GeNi3Pd3Si2 (P-6), +1.5% biaxial strain in (0001), no Poisson relaxation
functional: PBEsol
DOS near E_F (about ±0.2 eV): 0.279 states/eV per atom

Cu3HgC (Pm-3m), +2.4% biaxial strain in the (001) plane
functional: PBE
DOS near E_F (about ±0.2 eV): 0.329 states/eV per atom
E_strained − E_unstrained: 9.955 meV/atom
mean in-plane stress σ_∥ (positive = tensile): 5.015 GPa

titanium arsenide (P63/mmc), biaxial ε_∥ = +2%, (0001) plane
functional: PBEsol
DOS near E_F (about ±0.2 eV): 0.494 states/eV per atom

Zn2Sn2Se3Te3 (Cm)
functional: RPBE+D3
remark: doubtful
DOS near E_F (about ±0.2 eV): 0.352 states/eV per atom